Computed values

Formula & Space group & Case & Theory & Conduction band minimum below the vacuum level [eV] \\
\hline
ordered In$_{0.5}$Ga$_{0.5}$N(010) & No. 8 & 6.7-Å-thick slab & r2SCAN+D3(BJ) & 4.48 \\